Task: estimate the DFT-HSE06 result for trigonal PtSeTe (P3m1, trigonal).
Answer: theoretical band gap 0.00 eV

Q: What does DFT-HSE06 give for Heusler Pd$_2$SbY?
A: The theoretical band gap is 0.00 eV.

Task: estimate the DFT-HSE06 result for monoclinic Cd$_3$Cl$_8$Tl$_2$ (C2/m, monoclinic).
Answer: theoretical band gap 4.53 eV

Q: What does r²SCAN+rVV10 give for triclinic C$_{18}$H$_{12}$F$_4$MnN$_2$O$_6$ (P$\bar{1}$, triclinic)?
A: The theoretical band gap is 1.26 eV.

Q: What does DFT-HSE06 give for Ag2CO3 (C2/c)?
A: The theoretical band gap is 1.91 eV.
When Ag2CO3 (monoclinic, P21/m) is measured, the band gap is 2.5 eV.

Task: estimate the DFT-HSE06 result for cubic NbO$_{12}$Sr$_4$Ti$_3$ (Im$\bar{3}$m, cubic).
Answer: theoretical band gap 0.00 eV

Q: What does r²SCAN+rVV10 give for rhombohedral P$_2$SrTh (R$\bar{3}$m, rhombohedral)?
A: The theoretical band gap is 0.71 eV.

Task: estimate the r²SCAN+rVV10 result for monoclinic ScCl$_3$·6H$_2$O (P2$_1$/c, monoclinic).
Answer: theoretical band gap 4.98 eV

Task: estimate the DFT-HSE06 result for cubic NiRh$_2$Se$_4$ (Fd$\bar{3}$m, cubic).
Answer: theoretical band gap 0.00 eV

Q: What does DFT-r2SCAN give for orthorhombic ordered BaIn$_{0.5}$Al$_{0.5}$ (Imm2, orthorhombic)?
A: The theoretical band gap is 0.00 eV.

Q: What does DFT-HSE06 give for hexagonal PbPdYb (P$\bar{6}$2m, hexagonal)?
A: The theoretical band gap is 0.00 eV.

Task: estimate the r²SCAN+rVV10 result for triclinic C$_{14}$H$_{14}$BrNO$_3$ (P$\bar{1}$, triclinic).
Answer: theoretical band gap 2.71 eV

Task: estimate the r²SCAN+U result for orthorhombic F$_6$FeHf (Immm, orthorhombic).
Answer: theoretical band gap 3.31 eV

Task: estimate the DFT-HSE06 result for monoclinic F$_5$KLiPd (C2/c, monoclinic).
Answer: theoretical band gap 2.55 eV

Task: estimate the r²SCAN+U result for triclinic K$_2$Mn(SeO$_4$)$_2$·2H$_2$O (P$\bar{1}$, triclinic).
Answer: theoretical band gap 3.10 eV

Task: estimate the DFT-HSE06 result for monoclinic Cl$_3$In (C2/m, monoclinic).
Answer: theoretical band gap 4.92 eV

Task: estimate the DFT-r2SCAN result for tetragonal Ru$_3$Ti$_4$W (P4/mmm, tetragonal).
Answer: theoretical band gap 0.00 eV

Task: estimate the DFT-HSE06 result for hexagonal BaLa$_3$Se$_4$ (P6$_3$/mmc, hexagonal).
Answer: theoretical band gap 0.00 eV

Task: estimate the DFT-HSE06 result for rhombohedral Bi$_2$Cs$_2$K$_2$Zn (R$\bar{3}$m, rhombohedral).
Answer: theoretical band gap 1.13 eV

Task: estimate the DFT-HSE06 result for tetragonal AuK$_4$O$_4$ (I4/m, tetragonal).
Answer: theoretical band gap 1.00 eV

Q: What does DFT-HSE06 give for Li2NH (Pnma)?
A: The theoretical band gap is 3.75 eV.

Q: What does DFT-HSE06 give for monoclinic BNaO$_8$S$_2$ (P2/c, monoclinic)?
A: The theoretical band gap is 8.24 eV.

Q: What does DFT-HSE06 give for Ba5Ga2As6 (Pbam)?
A: The theoretical band gap is 0.34 eV.

Task: estimate the DFT-HSE06 result for tetragonal AsCdK (P4/nmm, tetragonal).
Answer: theoretical band gap 0.89 eV